Simulation summary

According to ωB97M-V//ωB97X-D3(BJ), the gas-phase dissociation SiEt(NMe2)2⁻ → Si(NMe2)2 + C2H5⁻ (remark: not checked against measurements) has a ΔE of dissociation at 0 K of 2.79 eV.